Computed values

Mo₂TiTa [P2/m]
functional: EAM (force field)
remark: without LO-TO splitting
top zone-centre optical mode: 275 1/cm

gallium(II) selenide, nanosheet
functional: HSE06@PBE
VBM depth below vacuum: 6.30 eV

Al₅Cu [R3̄c]
functional: PBE
crystal density: 3.482 g/cm3
average nearest-neighbour interatomic distance: 2.803 angstrom
lattice parameter a: 4.888 angstrom
unit-cell parameter c: 27.44 angstrom
average Cu-site bond length (12 nearest neighbors): 2.812 angstrom

NbZr3O8 [Pmm2]
functional: SevenNet-0 (machine-learned potential)
formation energy: -3.07 eV per atom

CoMgGeO₄ [Imma]
functional: PBEsol
lowest optical phonon frequency at Γ (imaginary shown as negative): 142.4 1/cm

zinc metasilicate [R32]
functional: rigid-ion Morse (force field)
G_Hill: 73.57 GPa
Hill Young's modulus E_H: 198.5 GPa
C11: 344.4 GPa
C12: 187.6 GPa
C13: 110.3 GPa
C33: 473.0 GPa

ordered Ba₀.₅Sr₀.₅F₂ [Fd3̄m]
functional: PBE
remark: doubtful
direction-averaged hole mass m_h (harmonic mean): 4.271 m₀

Co₃ZrB₂ [P6/mmm], uniaxial ε_[112̄0] = +2%, ε_⊥ = 0
functional: PBEsol
average nearest-neighbour interatomic distance: 2.172 angstrom
shortest B–neighbor distance in the first coordination shell: 2.046 angstrom
longest B–neighbour distance in the first coordination sphere: 2.058 angstrom